{"compound": "3R-MoS2", "space_group": "R3m", "system": "sheet, 2 layers", "method": "PBE+D3(BJ)", "remark": "doubtful", "average electron effective mass [m_e]": 0.49}
{"compound": "In3GaSe4", "space_group": "Pm", "system": "sheet, 1 layer", "method": "r²SCAN+D4", "average electron effective mass [m_e]": 0.20}
{"compound": "Cd2Hg2MgZnTe6", "space_group": "C2", "method": "PBEsol", "remark": "doubtful: it relaxed to a cell whose proportions differ from the given one's by over 8%", "average electron effective mass [m_e]": 0.04}
{"compound": "HfTiSiGeO8", "space_group": "I-4m2, No. 119", "method": "PBE", "remark": "doubtful", "average electron effective mass [m_e]": 4.87}